* Ta4InC2P [P-6m2]: HSEsol density of states within about 0.2 eV of the Fermi energy 0.336 states/eV per atom